compound & method & interface energy [J/m²] \\
\hline
Lu/Ge(100) & r2SCAN & -3.52 \\
Sr/Si(110) & r2SCAN & -0.309 \\
Nb on Ge(110) & r2SCAN & 0.385 \\
CoAl on InGaAs2(001) & r2SCAN & 1.33 \\
Cr/BeTe(001) & r2SCAN & 2.10 \\
Pt/Cd2SeTe(110) & r2SCAN & 0.428 \\
Re/Si(110) & r2SCAN & 0.939 \\
Gd3Si5/Ge(111) & r2SCAN & -0.419 \\
Al/InAlAs2(110) & r2SCAN & 0.930 \\
Rh/ZnS(110) & r2SCAN & 1.31 \\
TiGe2/GaP(100) & r2SCAN & 0.892 \\
ZrSi2 on Si(110) & r2SCAN & 1.32 \\
NiSi/GaP(100) & r2SCAN & 1.32 \\
PdSi/In2AsP(110) & r2SCAN & 0.639 \\
TiSi2/CdTe(110) & r2SCAN & 1.10 \\
Ru2Si on AlP(001) & r2SCAN & 1.25 \\
CaGe/Ge(110) & r2SCAN & 0.499 \\
Pd2Si on Ga2AsP(110) & r2SCAN & 1.07 \\
Au/GaSb(100) & r2SCAN & 0.365 \\
Ir/ZnS(001) & r2SCAN & 2.02 \\
PtGa2/BeTe(001) & r2SCAN & 0.740 \\
TiN/Ge(100) & r2SCAN & 1.83 \\
YAs/ZnTe(001) & r2SCAN & 0.259 \\
LaSi/GaSb(110) & r2SCAN & -0.893 \\
PdSi/InGaAs2(110) & r2SCAN & 0.671 \\
PdCoO2/CdTe(001) & r2SCAN & -1.12 \\
ReSi/Si(100) & r2SCAN & 1.55 \\
TiSi on InGaP2(001) & r2SCAN & 0.323 \\
Gd3Si5/InP(110) & r2SCAN & -0.0571 \\
Cu/CdS(0001) & r2SCAN & 0.840 \\
V3Ge on SiGe(110) & r2SCAN & 0.784 \\
Pd/Si(110) & r2SCAN & -4.03 \\